Calculated properties

compound	space group	system	theory	remark	result	measured
monoclinic GaAl2N3(313)	Cm, No. 8	-	r2SCAN+rVV10	-	surface energy 2.53 J m-2	-
Heusler Au2ZrIn	Fm-3m	neutral Zr vacancy	DFT (PBEsol)	-	ΔM_tot per vacancy 0.00 Bohr magnetons	-
orthorhombic Ho2TeS2	Immm, No. 71	neutral sulfur vacancy, S-rich	DFT (r2SCAN)	-	formation energy 5.01 eV	-
tetragonal Ag2BeGeS4(103)	I-4, No. 82	-	DFT (r2SCAN)	-	surface energy 0.55 J m-2	-
tetragonal Mn31AuN32	I4/mmm, No. 139	-	DFT (r2SCAN)	-	E_form -0.50 eV per atom	-
hexagonal close-packed rhenium(0001)	-	-	r2SCAN+rVV10	-	surface energy 3.21 J m-2	-
monoclinic MgNb18Ga11	C2, No. 5	isolated Mg solute atom	DFT (r2SCAN)	with the Mg on Nb	solution energy E_sol of the solute 0.41 eV; dissolution energy per dopant atom at saturation 0.49 eV; change in supercell volume induced by a single dopant atom 2.2 Å3; binding energy of the impurity-vacancy pair 0.52 eV	-
Y2Cu3	Cmce	-	DFT (r2SCAN)	-	density 6.48 g/cm3; ΔE vs. competing phases 51 meV/atom; E_coh 4.18 eV per atom; density of states at the Fermi energy 0.72 per eV per atom	-
rhombohedral Sr2AsBr	R-3m, No. 166	neutral bromine vacancy	DFT (r2SCAN)	-	ΔM_tot per vacancy 1 Bohr magnetons	-
orthorhombic BaZn2O3	Cmc2_1, No. 36	-	the study of doping limits (r2SCAN, against HSE06's band edges)	-	p-type pinning level E_pin − E_VBM 0.42 eV; n-type Fermi-level limit below EC 0.27 eV	-
triclinic Sr16Mn7SnMo8O48	P-1, No. 2	-	r2SCAN+U	-	bulk modulus 137 GPa	-
Ti3P-type Nb3Si	P4_2/n, No. 86	-	revTPSS	-	density 7.60 g/cm3; density of states at the Fermi energy 0.61 per eV per atom	density 7.52 g/cm³ (Ti3P type, from lattice parameters)
orthorhombic Ca3Ti2O7	Cmc2_1, No. 36	-	DFT (r2SCAN)	-	shear modulus G 79 GPa; Young's modulus 202 GPa	-
orthorhombic MgPd2Si	Cmcm, No. 63	-	DFT (r2SCAN)	-	total magnetic moment per atom 0.00 μ_B/atom	-
VSe2	P63/mmc	-	rev-vdW-DF2	-	density 5.88 g/cm3; ΔE vs. competing phases -52 meV/atom; density of states at the Fermi energy 0.60 per eV per atom	-
Hf2OsIr	Fm-3m	-	r2SCAN+rVV10	-	mean atomic volume 17.1 A^3/atom	-
orthorhombic Fe5Ni3	Cmmm, No. 65	-	DFT (r2SCAN)	-	total magnetic moment per atom 2.02 μ_B/atom	Fe0.625Ni0.375 (alloy): saturation moment per atom 1.914 μB (2 K, mean moment, mainly fcc)
orthorhombic Ca3In2O6	Pmc2_1, No. 26	iron-for-indium substitution	derived from HSE06, and from the study of a defect (r2SCAN, against HSE06's band edges)	-	energy separation between the iron acceptor level and the closer band edge 0.72 eV	-
hexagonal SrLaNi8B2	P6/mmm, No. 191	-	DFT (PBEsol)	-	density 7.92 g/cm3; ΔE vs. competing phases -6 meV/atom; density of states at the Fermi energy 0.33 per eV per atom	-
NaCl-type indium monoselenide(111)	-	-	DFT (r2SCAN)	-	surface energy 0.11 J m-2	-
orthorhombic Pr2Al3Si	Pmm2, No. 25	-	DFT (r2SCAN)	-	E_form -0.63 eV per atom	-
orthorhombic La2Pd3Au4(021)	Cmcm, No. 63	-	DFT (r2SCAN)	-	surface energy 1.13 J m-2	-
Cu2SnBr6	P21/c	-	r2SCAN+rVV10	-	mean atomic volume 27.2 A^3/atom	-
orthorhombic LiLaPd2(012)	Pmmn, No. 59	-	DFT (r2SCAN)	-	surface energy 0.91 J m-2	-